GW (G0W0@PBEsol) predicts that ScGaN<sub>2</sub> (R-3m, No. 166) (same cell size and shape as ScInN<sub>2</sub>) has a calculated direct gap E<sub>g</sub>,dir of 2.637 eV.